At the derived from AMSET without the carriers' screening of phonons (r²SCAN's bands fitted to HSE06's, with spin-orbit coupling), and from the phonons' Boltzmann equation (r²SCAN) level, ZnIn2GeN4 (Pmn21) (temperature: 300) shows an n-type zT_max at 900 K with κ_lat extrapolated from 300 K of 0.0424.